DFT results

V_O + H near the interface of a-Al2O3 on a-InGa3Zn2O8, in the amorphous InGa3Zn2O8, 2.6 Å away from interface 1 by HSE06 (remark: one site in one model; the passivant doesn't stay bonded at the defect; not checked against measurements) → binding energy (positive if bound) relative to interstitial H 5.5 Å into the amorphous InGa3Zn2O8 (Fermi level at the CBM of amorphous InGa3Zn2O8) -0.39 eV